Calculated properties

Formula; Symmetry; Case; Method; Remark; Result
Ti5Si3; P63/mcm; interstitial C next to a vacancy of Ti, vacancy on the 6g Ti site; LAK + defect scattering theory; "not checked against measurements; only the initial slope, as a whole at.% may add far less; probably only metastable against splitting into two defects"; average residual resistivity per at.% over crystal directions, dilute limit 104 μΩ cm per at.%
TiSi2; Cmcm, No. 63; C_i-V_Ti, in a hole beside the vacant site; r2SCAN + defect scattering theory; not checked against measurements; "average residual resistivity per at.% over crystal directions, dilute limit 89.4 μΩ cm per at.%; dilute-limit defect resistivity per at.% for current along a 69.9 μΩ cm per at.%; residual resistivity increase per at.% of defects along [010], dilute limit 149 μΩ cm per at.%; Δρ0,c per at.% in the dilute limit 48.9 μΩ cm per at.%"